DFT results

formula; symmetry; system; theory; remark; A_iso(²⁹Si) [MHz]; silicon-29 dipolar hyperfine coupling constant (A∥ − A_iso)/2 [MHz]
beta-Si3N4; P63/m; Bi on Si's site, charge -2, spin 1/2, about Cs symmetry, nucleus: Si with 4 N at 1.71 to 1.74 Å, 5.66 Å from the atom with the most spin, mean of 2 alike; r2SCAN on HSE06 geometries; the isotropic part lacks core polarization; -4.00; -0.20